Computed values

According to DD-RSH-CAM, rhombohedral La4Ba2SO7 (R3m, no. 160) (+4.5% isotropic strain within the (0001) plane) has a calculated Eg^dir of 5.570 eV.
At the LDA (VWN) level, rock-salt SrO (-0.8% [111] uniaxial strain) shows a calculated Eg^dir of 3.233 eV. In the lab, unstrained SrO (NaCl type, Fm-3m) shows a smallest direct gap of 5.79 eV (single crystal, 2 K, direct gap at X point).
According to AM05, Ba2AuAs (Fm-3m) has a calculated Eg^dir of 0.734 eV.
At the optB88-vdW level, LaSnSbO6 (P312) shows a calculated Eg^dir of 3.521 eV.
At the GGA-PBEsol level, cubic ZnBe3Se4 (P-43m, no. 215) (under 10 GPa) shows a calculated Eg^dir of 2.344 eV.
At the HSE level, tetragonal B2NP (I-42d, no. 122) (-1.2% isotropic strain within the (001) plane) shows a calculated Eg^dir of 3.577 eV.
At the r²SCAN level, cubic GeSi5N8 (F-43m, no. 216) (-0.8% [111] uniaxial strain) shows a calculated Eg^dir of 4.031 eV.
According to TPSS, trigonal Ti2HfS6 (P-31m, no. 162) has a calculated Eg^dir of 0.883 eV.
At the OFR2 level, MgZn2SeTeS (Cm) shows a calculated Eg^dir of 1.375 eV.
At the vdW-DF2 level, orthorhombic TiZnO3 (Cmc2_1, no. 36) shows a calculated Eg^dir of 2.461 eV. When TiZnO3 (R-3) is measured, the band gap is 3.1 eV.
At the TASK level, cinnabar-type CdTe (P3121) shows a calculated Eg^dir of 1.276 eV. When CdTe (F-43m) is measured, the band gap is 1.56 eV (0 K).
At the GGA-PBEsol level, trigonal Al2GaP2As (P3m1, no. 156) (+2.25% biaxial strain in (0001), no Poisson relaxation) shows a calculated Eg^dir of 1.204 eV.